First-principles data

1. α-Al2O3 in R-3c, Ga on Al's site next to a vacancy of Al, charge -1, spin 1, about C1 symmetry, nucleus: O with 3 Al at 1.87 to 1.99 Å, 7.0 Å from the atom with the most spin: HSE06 ¹⁷O principal hyperfine coupling constant (smallest in magnitude) 35.4 MHz, principal component of A(¹⁷O) with the second-largest magnitude 35.5 MHz, ¹⁷O A-tensor eigenvalue of largest magnitude -150 MHz, core-polarisation term of the isotropic ¹⁷O HFCC 51.9 MHz
2. monoclinic zirconium(IV) oxide in P2_1/c, monoclinic, Vac_O–Nb_Zr pair, charge -1, spin 1, on the O site with 4 Zr at a mean 2.21 Å, about C1 symmetry, nucleus: O with 2 Zr at 2.01 to 2.09 Å and 1 Nb at 2.14 Å, 2.14 Å from the atom with the most spin: HSE06 ¹⁷O principal hyperfine coupling constant (smallest in magnitude) -0.46 MHz, principal component of A(¹⁷O) with the second-largest magnitude 2.83 MHz, ¹⁷O A-tensor eigenvalue of largest magnitude 5.35 MHz, core-polarisation term of the isotropic ¹⁷O HFCC 1.15 MHz
3. rock-salt magnesium monoxide, point defect Tc_Mg, charge 0, spin 1/2, about D4h symmetry, nucleus: O with 5 Mg at 2.07 to 2.12 Å and 1 Tc at 2.15 Å, 2.15 Å from the atom with the most spin, mean of 4 alike: HSE06 ¹⁷O principal hyperfine coupling constant (smallest in magnitude) 4.55 MHz, principal component of A(¹⁷O) with the second-largest magnitude 5.89 MHz, ¹⁷O A-tensor eigenvalue of largest magnitude -12.6 MHz, core-polarisation term of the isotropic ¹⁷O HFCC 3.39 MHz
4. monoclinic hafnium(IV) oxide in P2_1/c, monoclinic, Vac_O–W_Hf pair, charge +2, spin 1, on the O site with 3 Hf at a mean 2.08 Å, about C1 symmetry, nucleus: O with 1 W at 1.93 Å and 2 Hf at 2.12 to 2.22 Å, 1.93 Å from the atom with the most spin: HSE06 ¹⁷O principal hyperfine coupling constant (smallest in magnitude) 3.86 MHz, principal component of A(¹⁷O) with the second-largest magnitude -5.44 MHz, ¹⁷O A-tensor eigenvalue of largest magnitude 8.17 MHz, core-polarisation term of the isotropic ¹⁷O HFCC 0.48 MHz
5. HfZrO4 in Pc, La on Hf's site next to a vacancy of O, polar orthorhombic phase, Hf and Zr in alternate (001) planes, charge +2, spin 1/2, on the O site with 2 Hf and 1 Zr at a mean 2.11 Å, about C1 symmetry, nucleus: O with 2 Hf at 2.05 to 2.12 Å and 1 Zr at 2.16 Å, 2.68 Å from the atom with the most spin: HSE06 (remark: the defect's images may have set the spin's place) ¹⁷O principal hyperfine coupling constant (smallest in magnitude) 0.47 MHz, principal component of A(¹⁷O) with the second-largest magnitude 0.67 MHz, ¹⁷O A-tensor eigenvalue of largest magnitude -21.1 MHz, core-polarisation term of the isotropic ¹⁷O HFCC 6.01 MHz
6. alpha-quartz silicon(IV) oxide in P3_221, trigonal, point defect Os_Si, charge +2, spin 1, about C2 symmetry, nucleus: O with 1 Si at 1.74 Å and 1 Os at 1.78 Å, 1.78 Å from the atom with the most spin, mean of 2 alike: HSE06 (remark: the ground state is unsure) ¹⁷O principal hyperfine coupling constant (smallest in magnitude) 10.4 MHz, principal component of A(¹⁷O) with the second-largest magnitude -17.3 MHz, ¹⁷O A-tensor eigenvalue of largest magnitude -29.7 MHz, core-polarisation term of the isotropic ¹⁷O HFCC 16.5 MHz
7. rutile tin(IV) oxide in P4_2/mnm, tetragonal, point defect Mn_Sn, charge +1, spin 2, about C2v symmetry, nucleus: O with 1 Mn at 1.85 Å and 2 Sn at 2.11 Å, 1.85 Å from the atom with the most spin: HSE06 ¹⁷O principal hyperfine coupling constant (smallest in magnitude) 0.76 MHz, principal component of A(¹⁷O) with the second-largest magnitude -3.56 MHz, ¹⁷O A-tensor eigenvalue of largest magnitude 10.1 MHz, core-polarisation term of the isotropic ¹⁷O HFCC -0.62 MHz
8. cubic yttrium sesquioxide in Ia-3, cubic, F_O–F_O pair, charge -1, spin 1/2, about C1 symmetry, nucleus: O with 4 Y at 2.22 to 2.28 Å, 3.97 Å from the atom with the most spin: HSE06 ¹⁷O principal hyperfine coupling constant (smallest in magnitude) -10.6 MHz, principal component of A(¹⁷O) with the second-largest magnitude -11.0 MHz, ¹⁷O A-tensor eigenvalue of largest magnitude -21.2 MHz, core-polarisation term of the isotropic ¹⁷O HFCC 2.19 MHz
9. HfSiO4 in I41/amd, La on Hf's site next to La on Hf's site, charge -1, spin 1/2, about C2h symmetry, nucleus: O with 1 Si at 1.62 Å, 1 Hf at 2.11 Å and 1 La at 2.45 Å, 2.98 Å from the atom with the most spin, mean of 4 alike: HSE06 ¹⁷O principal hyperfine coupling constant (smallest in magnitude) 1.09 MHz, principal component of A(¹⁷O) with the second-largest magnitude 1.11 MHz, ¹⁷O A-tensor eigenvalue of largest magnitude -4.88 MHz, core-polarisation term of the isotropic ¹⁷O HFCC 1.51 MHz
10. β-gallium sesquioxide, Zn_Ga–F_O pair, charge +1, spin 1/2, on the Ga site with 4 O at a mean 1.84 Å and the O site with 3 Ga at a mean 1.91 Å, about C1 symmetry, nucleus: O with 3 Ga at 1.88 to 2.04 Å, 2.39 Å from the atom with the most spin: HSE06 ¹⁷O principal hyperfine coupling constant (smallest in magnitude) -10.9 MHz, principal component of A(¹⁷O) with the second-largest magnitude -11.0 MHz, ¹⁷O A-tensor eigenvalue of largest magnitude -147 MHz, core-polarisation term of the isotropic ¹⁷O HFCC 38.8 MHz
11. A-lanthanum sesquioxide, point defect Fe_La, charge 0, spin 5/2, about C3v symmetry, nucleus: O with 1 Fe at 1.90 Å and 3 La at 2.51 to 2.59 Å, 1.9 Å from the atom with the most spin, mean of 3 alike: HSE06 ¹⁷O principal hyperfine coupling constant (smallest in magnitude) -8.38 MHz, principal component of A(¹⁷O) with the second-largest magnitude -8.39 MHz, ¹⁷O A-tensor eigenvalue of largest magnitude -12.1 MHz, core-polarisation term of the isotropic ¹⁷O HFCC 5.12 MHz
12. argutite (germanium(IV) oxide), point defect Mo_Ge, charge +1, spin 1/2, about D2h symmetry, nucleus: O with 3 Ge at 1.87 to 1.91 Å, 4.42 Å from the atom with the most spin, mean of 8 alike: HSE06 ¹⁷O principal hyperfine coupling constant (smallest in magnitude) -0.42 MHz, principal component of A(¹⁷O) with the second-largest magnitude -0.44 MHz, ¹⁷O A-tensor eigenvalue of largest magnitude -1.57 MHz, core-polarisation term of the isotropic ¹⁷O HFCC 0.19 MHz